Computed values

[ωB97X-D3(BJ)] the product complex of the gas-phase protolysis RuCp2 + CH3SH → Ru(CH3S)Cp + CpH, singlet: H-C distance (bond that the reaction forms) = 1.10 Å, H-C Mayer bond order (bond that the reaction forms) = 0.94